With r2SCAN+rVV10, we obtain for orthorhombic Mg<sub>4</sub>Sn<sub>3</sub> (Immm) a density of states within about 0.4 eV of the Fermi level of 0.375 states/eV per atom.

Calculations on CdHgMg4S4Se2 (Pm) with DFT-HSE06 yield a computed band gap of 2.0 eV.

With r2SCAN+D3(BJ), we obtain for Se<sub>P</sub> in rhombohedral Zr<sub>5</sub>P<sub>2</sub>S<sub>4</sub> (R-3m) (1 of 6 replaced) a lattice constant a of 3.634 Å, a lattice constant c of 55.92 Å, a mean distance from the doped site to its 6 nearest neighbours of 2.724 Å and a change in volume per atom of 1.002 %.

Calculations on MoReS3Te (Pm) with r2SCAN+SOC yield a density of states within about 0.4 eV of the Fermi level of 0.408 states/eV per atom.

With DFT-HSE06, we obtain for rhombohedral BaSrMgPd (R3m) a density of states within about 0.4 eV of the Fermi level of 0.630 states/eV per atom.

With MACE-MPA-0 (machine-learned potential), we obtain for La<sub>Mg</sub> in rhombohedral MgCd<sub>3</sub>Zn<sub>2</sub>O<sub>6</sub> (R3) (1 of 4 replaced) a substitution energy of -2.1 eV.

With PET-OMat-S (machine-learned potential), we obtain for tetragonal Mg<sub>4</sub>Zr<sub>5</sub> (I4/mmm) a bulk modulus of 60 GPa.

Calculations on Pt<sub>Hf</sub> in rock-salt HfC (1 of 16 replaced) with DFT-r2SCAN yield a lattice constant a of 4.628 Å, a mean distance from the doped site to its 6 nearest neighbours of 2.322 Å and a change in volume per atom of -0.842 %.

Calculations on Ga<sub>Al</sub> (9-fold site) in orthorhombic PdAl<sub>3</sub> (Pnma) (1 of 24 replaced) with DFT-PBEsol yield a substitution energy of 0.1 eV.

Calculations on the (010) surface of Ti5MoC6 (C2/m) (4.6 Å film) with DFT-r2SCAN yield a density of states within about 0.2 eV of the Fermi level of 0.546 states/eV per atom.

With DFT-r2SCAN, we obtain for V<sub>Ag</sub><sup>0</sup> in monoclinic ordered AgGaS<sub>0.5</sub>Te<sub>1.5</sub> (C2) (32-atom simulation cell) a mean outward shift of the defect site's first shell of neighbours of -0.167 Å and a largest shift of a host atom of 0.239 Å.

Calculations on Ge<sub>Bi</sub> (8-fold site) in tetragonal Bi<sub>3</sub>O<sub>4</sub>Br (P4/mmm) (1 of 12 replaced) with MS1 yield a computed widest gap near the Fermi level of 0.948 eV and a computed gap between filled and empty levels of 0.476 eV.